When CrFe$_3$Ir$_4$ (space group I4/mmm, #139) is calculated with PBEsol (remark: doubtful), the DOS within ~0.2 eV of E$_F$ is 1.093 states/eV per atom, the electron spin polarization in an energy window around E$_F$ is -12.50 %, the Hill shear modulus is 172.1 GPa, the VRH-averaged elastic modulus E is 419.8 GPa, the elastic modulus C$_{11}$ is 412.5 GPa and the elastic modulus C$_{12}$ is 170.3 GPa. When a (110) film of YZr$_2$Ga (roughly 8 angstroms thick, using the ordered phase's crystallographic axes, outermost zirconium atoms replaced by tantalum) is calculated with HSE06, the DOS within ~0.2 eV of E$_F$ is 0.850 states/eV per atom. When Ta$_2$Pd$_3$(110) surface (space group I4/mmm, #139) (7.9 Å thick film) is calculated with HSEsol, the DOS within ~0.2 eV of E$_F$ is 0.599 states/eV per atom. We ran PBEsol on AgCu$_2$Al (space group Pmmn, #59) and found that its DOS within ~0.2 eV of E$_F$ is 0.325 states/eV per atom, its Hill shear modulus is 42.01 GPa, its VRH-averaged elastic modulus E is 114.4 GPa, its ν$_H$ is 0.361, its longitudinal acoustic velocity (polycrystalline average) is 4.886 km s⁻¹ and its shear sound speed (polycrystalline) is 2.276 km s⁻¹. When the (11-20) surface of Sc4RhAu2Ag (space group R-3m) (7.1 Å film) is calculated with HSE06, the DOS within ~0.2 eV of E$_F$ is 0.529 states/eV per atom. When V$_3$Mo$_3$Sb$_2$(10$\bar{1}$0) surface (space group R32, #155) (8.1 Å thick film) is calculated with PBEsol, the DOS within ~0.2 eV of E$_F$ is 0.929 states/eV per atom. We ran r2SCAN+D3(BJ) on a sheet of Nb3ReSe8 (space group Cm) (2 layers) (remark: doubtful) and found that its DOS within ~0.2 eV of E$_F$ is 0.218 states/eV per atom and its largest single-site spin moment (m$_{max}$) is 0.590 Bohr magnetons. We ran optB88-vdW on BaPdP(11$\bar{2}$0) surface (space group P$\bar{6}$m2, #187) (10.4 Å thick film) and found that its DOS within ~0.2 eV of E$_F$ is 0.777 states/eV per atom. When V$_7$Pt (space group I4/mmm, #139) is calculated with TASK, the DOS within ~0.2 eV of E$_F$ is 0.666 states/eV per atom. When Au$_2$Al(010) surface (space group Cmc2$_1$, #36) (4.4 Å thick film) is calculated with HSE06, the DOS within ~0.2 eV of E$_F$ is 0.256 states/eV per atom. We ran LDA on the (10-10) surface of kotulskite (PdTe) (space group P63/mmc) (7.2 Å film) (remark: doubtful) and found that its DOS within ~0.2 eV of E$_F$ is 0.537 states/eV per atom. When Pt$_5$Pd$_4$ (space group Immm, #71) is calculated with vdW-DF-cx, the DOS within ~0.2 eV of E$_F$ is 1.990 states/eV per atom.